Calculated properties

Q: What does r²SCAN give for Hf<sub>2</sub>CrRh in P4/mmm, tetragonal?
A: The mean Bader charge (Hf) is 1.21 e, the mean Bader charge (Cr) is -0.79 e and the mean Bader charge (Rh) is -1.63 e.

Task: estimate the r²SCAN result for U2In3Sn3 in Pmmm.
Answer: mean Bader charge (U) 1.22 e, mean Bader charge (In) -0.26 e and mean Bader charge (Sn) -0.55 e

Q: What does r²SCAN give for La<sub>3</sub>ScNi<sub>8</sub> in R3m, rhombohedral?
A: The mean Bader charge (La) is 1.11 e, the mean Bader charge (Sc) is 1.48 e and the mean Bader charge (Ni) is -0.60 e.

Q: What does r²SCAN give for Bi10Mo3O24 in C2?
A: The mean Bader charge (Bi) is 1.98 e, the mean Bader charge (Mo) is 2.71 e and the mean Bader charge (O) is -1.16 e.

Task: estimate the r²SCAN result for Rh<sub>2</sub>Ir<sub>9</sub>Pt in P4/mmm, tetragonal.
Answer: mean Bader charge (Rh) 0.17 e, mean Bader charge (Ir) -0.02 e and mean Bader charge (Pt) -0.14 e

Q: What does r²SCAN give for Ru5Al4Ge in P4/mmm?
A: The mean Bader charge (Ru) is -1.73 e, the mean Bader charge (Al) is 2.07 e and the mean Bader charge (Ge) is 0.40 e.

Q: What does r²SCAN give for Zr<sub>2</sub>FeP in Amm2, orthorhombic?
A: The mean Bader charge (Zr) is 1.36 e, the mean Bader charge (Fe) is -0.96 e and the mean Bader charge (P) is -1.77 e.

Task: estimate the r²SCAN result for Rh3In2S2 in R-3m.
Answer: mean Bader charge (Rh) -0.19 e, mean Bader charge (In) 0.87 e and mean Bader charge (S) -0.59 e